{"formula": "O₂Pt₃S₂Te₂", "sg": "Cm", "xc": "PBEsol", "volume per atom [Å³ per atom]": 16.9}
{"formula": "N₃TaW₂", "sg": "P4/mmm", "xc": "PBEsol", "volume per atom [Å³ per atom]": 11.7}